DFT results

According to MACE-MPA-0 (machine-learned potential), a neutral missing Zn atom (4-fold site) in HfZn2O4 (space group #74) (28-atom simulation cell, with respect to the elemental phases) has a defect formation energy of 4.80 eV. According to WC, a neutral missing Sr atom in Sr2HFCl2 (space group #115) (calculated in a cell of 24 atoms) (remark: doubtful: differences from other cells or methods may come from unequal k-meshes, smearings or other settings) has a maximum spin magnetic moment on a single atom of 0.236 μB. According to optB88-vdW, Nb6VPd (space group I4/mmm) has an electronic density of states near the Fermi level (within about 0.4 eV) of 1.056 states/eV per atom. According to SCAN+rVV10, Sn2InAg12 (space group #87) (remark: doubtful: it includes the strain energy of another functional's geometry) has an Ag4In–Ag4Sn mixing energy (I4/m endmembers as reference) of -1.734 meV atom⁻¹. According to GW (G0W0@r²SCAN), Ta substituting for Mo in H2MoO3Cl2 (space group Pmn21) (1 in 4) (remark: doubtful) has a computed width of the largest electronic gap close to EF of 2.405 eV. At the hybrid DFT (HSE06) level, Bi on the S site in orthorhombic AgCNS (space group #58) (on 1 of 8 sublattice sites) shows a ΔE_sub of 2.21 eV. According to AM05, Pd4Hf3Si4 (space group #71) (remark: doubtful: it includes the strain energy of another functional's geometry) has a ΔHf of -0.93 eV/atom. At the DFT (r2SCAN) level, S on the Sb site in Al4As3Sb (space group #24) (on 1 of 4 sublattice sites) shows a lattice parameter a of 5.769 Å, a lattice parameter b of 5.787 Å, a cell parameter along the c axis of 22.84 Å, an average distance from the dopant site to its 4 nearest neighbors of 2.469 Å and a volume change per atom of -2.340 %. At the hybrid DFT (HSE06) level, the (010) surface of SrHOI (space group Pnma) (4.2 Å film) shows an ionization energy of 6.72 eV. At the DFT (PBEsol) level, Sr on the Ca site in Ni3CaSi2 (space group #191) (on 1 of 6 sublattice sites) shows an electronic density of states near the Fermi level (within about 0.4 eV) of 0.554 states/eV per atom. At the HSEsol level, CuNiTe (space group #216) shows an electronic density of states near the Fermi level (within about 0.4 eV) of 0.394 states/eV per atom. At the DFT (PBEsol) level, the (010) surface of CrRu5 (space group Cm) (6.7 Å film) (remark: doubtful) shows a computed energy gap of 0.00 eV. At the r²SCAN+D3(BJ)-ATM level, a neutral missing Cd atom (next to 4 Se) in Cd3SSe2 (space group #186) (48-atom simulation cell, with respect to the elemental phases) (remark: doubtful) shows a defect formation energy of 3.82 eV. According to DFT (r2SCAN), Co on the Cr site (site 2 of 2) in CrTiN2 (space group #164) (on 1 of 12 sublattice sites) (remark: not the ground state) has a lattice parameter a of 2.980 Å, a cell parameter along the c axis of 14.46 Å, an average distance from the dopant site to its 6 nearest neighbors of 2.176 Å and a volume change per atom of -0.007 %. At the hybrid DFT (HSE06) level, B on the N site (next to 3 Hf and 3 Zr) in TiZr4Hf3N8 (space group #166) (on 1 of 16 sublattice sites) shows a ΔE_sub of 2.21 eV. According to PET-OMat-S (machine-learned potential), WPtCu (space group P4/nmm) (remark: without LO-TO splitting) has a highest phonon wavenumber at q = 0 (without LO–TO splitting) of 221 cm⁻¹. According to DFT (r2SCAN), Al substituting for Sn in BaAg2SnSe3Te (space group P1) (1 in 4) has a computed width of the largest electronic gap close to EF of 0.492 eV and a computed HOMO-LUMO gap of 0.000 eV. At the hybrid DFT (HSE06) level, a neutral missing Cu atom in CuLaSrSe3 (space group #2) (36-atom simulation cell, with respect to the elemental phases) (remark: doubtful: it includes the strain energy of another functional's geometry) shows a defect formation energy of 1.41 eV. According to OFR2, a neutral Fe-on-Zn antisite in WFe4Zn (space group F-43m) (24-atom cell) has an electronic density of states near the Fermi level (within about 0.4 eV) of 0.784 states/eV per atom, an electron spin polarization in an energy window around EF of -1.56 %, a total spin magnetic moment of the cell of 29.37 μB and a maximum spin magnetic moment on a single atom of 2.771 μB. According to WC, the Ga2In3PSb4 (100) surface (space group #44) (film thickness 8.8 Å) has a computed energy gap of 0.58 eV. According to HISS+SOC, the Zn2HgS2Te (100) surface (space group #44) (film thickness 8.0 Å) has a computed energy gap of 2.72 eV. At the hybrid DFT (HSE06) level, the TiHfSi (001) surface (space group #129) (film thickness 14.5 Å) shows a vacuum work function of 3.33 eV. According to r²SCAN+rVV10, Cu substituting for Au in HfZr2PtAu2Al3 (space group Amm2) (1 in 8) has a ΔE_sub of 0.81 eV. According to HSE12s+SOC, the (010) surface of LaCoC (space group P21/c) (6.2 Å film) (remark: doubtful: it includes the strain energy of another functional's geometry) has a γ_surf of 1.14 J m⁻². At the DFT (LDA) level, the Al6PdLa2 (10-10) surface (space group #164) (film thickness 21.0 Å) shows an electronic density of states near the Fermi level (within about 0.2 eV) of 0.599 states/eV per atom. According to hybrid DFT (HSE06), the (100) facet of barium chromate (BaCrO4) (space group #141) (film thickness 3.9 Å) has an ionization energy of 7.78 eV. At the SevenNet-l3i5 (machine-learned potential) level, the (110) facet of dimanganese arsenide (Mn2As) (space group #216) (film thickness 3.9 Å) shows a γ_surf of 1.81 J m⁻². According to PET-MAD-S 1.6 (machine-learned potential), Hg6SeSTe4 (space group #8) has a vt (polycrystal) of 1.277 km s⁻¹ and a Debye temperature from elastic constants of 133.8 K. According to hybrid DFT (HSE06), a neutral missing La atom in Cu2LaO4 (space group #88) (28-atom simulation cell, with respect to the elemental phases) (remark: doubtful: it includes the strain energy of another functional's geometry) has a defect formation energy of 11.93 eV. At the r²SCAN+SOC level, PdSr2Ge2 (space group #12) shows an electronic density of states near the Fermi level (within about 0.2 eV) of 0.508 states/eV per atom. At the DFT (PBEsol) level, the AlCo8 (001) surface (space group #139) (film thickness 5.2 Å) shows a vacuum work function of 4.76 eV. According to DFT (PBEsol), Pt substituting for Fe in MnFe2Si (space group Fm-3m) (1 in 16) has a ΔE_sub of 0.42 eV.